First-principles data

Calculations on Si2H6 on CO-precovered (5.7 nm⁻²) Ni-terminated δ-Ni2Si(100), b<a<c (surface cell area 1.05 nm²) with optB88-vdW//rev-vdW-DF2 (remark: the same calculation in rev-vdW-DF2 missed its lab check on clean surfaces; an adsorbate has partly split; it may split as it lands) yield an adsorption energy (negative values indicate binding) of -1.43 eV and a change in adsorption energy relative to the clean surface (positive = weaker binding) of 1.27 eV. Calculations on N2H4 on the DMBD-covered Ru(10-15) surface (1.2 DMBD nm⁻²) (1.69 nm² cell, dmbd: 2,3-dimethylbutadiene) with RPBE//rev-vdW-DF2 (remark: the same calculation in rev-vdW-DF2 missed its lab check on clean surfaces) yield an adsorption energy (negative values indicate binding) of -0.98 eV. With RPBE-D3//r²SCAN+rVV10, we obtain for BCl3 adsorbed on bare tetragonal SrTiO3(001) with SrO termination (intact molecule, surface coverage 0.83 nm^-2) (remark: not checked against measurements; the real surface's reconstruction is left out) an E_ads (negative for stable adsorption) of -3.88 eV. Calculations on N2-adsorbed hydroxylated bixbyite In2O3 (111) surface, 3.4 bridging OH groups/nm² (intact molecule, surface coverage 0.56 nm^-2) with r²SCAN+rVV10 (remark: not checked against measurements) yield an E_ads (negative for stable adsorption) of -0.21 eV. Calculations on Mo(CO)6 on the clean Ti-terminated TiN(111) surface (intact molecule, surface coverage 1.08 nm^-2) with r²SCAN+rVV10 in VASP (remark: this method missed its lab check; the slab's magnetism is unchecked; the slab's magnetism is probably much exaggerated) yield an E_ads (negative for stable adsorption) of -10.16 eV. With rev-vdW-DF2, we obtain for the I adatom on Si-terminated tetragonal WSi2(112) at an initial F coverage of 14.5 nm⁻² (surface cell area 1.24 nm²) (remark: this method missed its lab check on clean surfaces; the surface itself rearranges; the layer rearranges into a higher form than its reference, and a lower one may exist; an adsorbed state may be short-lived; the layer has a lower arrangement that the search missed; may include a further rebuilding of the surface) an adsorption energy (negative values indicate binding) of -1.86 eV and a change in adsorption energy relative to the clean surface (positive = weaker binding) of 0.89 eV. Calculations on SiF2 on a tetragonal MoSi2(110) surface terminated by both Mo and Si atoms with r²SCAN+rVV10//rev-vdW-DF2 (remark: the same calculation in rev-vdW-DF2 missed its lab check) yield an adsorption energy (negative values indicate binding) of -2.43 eV and a formation energy taking HF(g), SiH4(g) and H2(g) as reference states of -3.29 eV. With r²SCAN+rVV10, we obtain for EtSH adsorbed on fluorinated rutile GeO2(110), with 5.6 terminal F and 5.6 bridging F per nm² (intact molecule, surface coverage 0.93 nm^-2) (remark: not checked against measurements; the gap nearly closes, so it's sensitive to the cell and method; depends on the slab's thickness) an E_ads (negative for stable adsorption) of -0.50 eV.